Simulation summary

crystal & case & theory & remark & result \\
\hline
the aqueous cleavage of the Si-N bond of Si(CH3)2(NH2)-NHSiH3 (a cluster model of SiCN) by acid hydrolysis with H3O⁺ & 3 further explicit waters, etchant at 1 mol/L, associative path & ωB97M-V/SMD//B3LYP-D4 & this method missed its lab check; ωB97M-V's Si-N barriers are far below those from measured etch rates & activation free energy at 25 °C (largest rise from the reactants or any earlier minimum) 47.1 kJ mol⁻¹; log₁₀(k$_{TST}$/s⁻¹) per bond (25 °C, [etchant] = 1 M) 4.5; base-10 logarithm of the second-order rate constant per bond in L/(mol·s) from the Eyring equation at 25 °C and infinite dilution 9.2 \\
a-Si$_3$N$_4$ slab terminated by NH$_2$ (4.3 nm⁻²) and NH (4.3 nm⁻²) & reaction Mo(C6H6)2 → Mo(C6H6)* + C6H6, 1.16 nm² cell, gas at 10 Pa & transition-state theory on HSE06-D3(BJ)//r²SCAN+rVV10 & r2SCAN+rVV10 missed its lab check on sticking probabilities; a lower path may exist; its edge-sharing tetrahedra may be unusually reactive; one patch of a glass that a learned potential made; the saddle may be that of another motion; the slab has a lower form & Arrhenius activation energy referenced to the adsorbed state at 250 °C 2.00 eV; log10(k/s⁻¹) from the adsorbed state at 250 °C -6.7; log10 of the rate constant of the reverse reaction in s⁻¹ at 250 °C 3.5 \\
BH$_3$ adsorbed at the bare ($\bar{1}$11) face of monoclinic HfO$_2$ & coverage 0.76 per nm², intact & r²SCAN+rVV10 & not checked against measurements & adsorption energy per half B$_2$H$_6$ molecule consumed, free B$_2$H$_6$ as reference -1.32 eV \\
single gas-phase pair of neutral Be and In atoms & lowest electronic state found, spin-unrestricted & scalar-relativistic r²SCAN & - & twice the total spin projection (2S_z) at 0.9 Å 3; twice the total spin projection (2S_z) at 1 Å 3; twice the total spin projection (2S_z) at 1.1 Å 3; twice the total spin projection (2S_z) at 1.2 Å 3; twice the total spin projection (2S_z) at 1.3 Å 3; twice the total spin projection (2S_z) at 1.4 Å 3 \\